Calculated properties

Within hybrid DFT (HSE06), hexagonal InMoTiC in P63mc, no. 186 is found to have a calculated E_g of 0.00 eV.

Within PET-OMAD-S (machine-learned potential), orthorhombic IrTi5 in Cmmm, no. 65 is found to have a lowest ω_opt(Γ) (< 0 if imaginary) of 59.93 cm^-1.

Within DFT (PBEsol), rhombohedral CaLaPS in R-3m, no. 166 is found to have a volume per atom of 26.3 Å^3/atom.

Within DFT (r2SCAN), Mg3WN4 in C2/m (+0.5% biaxial strain in the (001) plane) is found to have a volume per atom of 12.1 Å^3/atom.

Within PBEsol+DMFT, hexagonal RuBaO3 in P63mc, no. 186 (-1.5% biaxial strain in the (10-10) plane) is found to have a largest persistent d-electron local moment in the paramagnet of 0.797 μB, a largest unscreened (instantaneous) d-shell local moment of 1.645 μB and a quasiparticle mass enhancement of 2.058.

2H-NiSrO3 (at 6 GPa) was studied in vdW-DF, where its volume per atom equals 12.1 Å^3/atom.

Within r2SCAN+rVV10, Zr2Ni4GaSb in P-3m1 (remark: doubtful: it includes the strain energy of another functional's geometry) is found to have a formation enthalpy of -0.61 eV per atom.

Within GW (G₀W₀@HSE06), tetragonal HgZn2MgSe4 in I-4, no. 82 is found to have a calculated E_g of 2.30 eV.

tetragonal RhTi2 in I4/mmm, no. 139 (-1.5% uniaxial strain along [001]) was studied in BLYP, where its DOS within ~0.2 eV of E_F equals 0.534 states/eV per atom and its mean carrier speed at the Fermi energy equals 3.822 10⁵ m/s.

Within DFT (PBEsol), tetragonal SnPt4Sc5 in P4/mmm, no. 123 (+2.4% uniaxial strain along [100]) (remark: doubtful: the k-mesh, or the interpolation on it, may be too coarse) is found to have an energy relative to the unstrained structure of 0.537 meV atom⁻¹ and a uniaxial stress (+ tensile, − compressive) of 0.665 GPa.

Within DFT (r2SCAN), MgCu7S5Se3 in P3m1 is found to have a volume per atom of 18.9 Å^3/atom.

rhombohedral Al2MnGeO6 in R3, no. 146 was studied in DFT (r2SCAN), where its shear modulus (VRH average) equals 112.4 GPa, its isotropic Young's modulus in the Voigt–Reuss–Hill (VRH) scheme equals 288.5 GPa, its elastic stiffness c11 equals 414.4 GPa, its elastic stiffness c12 equals 173.3 GPa, its elastic stiffness c13 equals 115.0 GPa and its elastic stiffness c33 equals 373.4 GPa.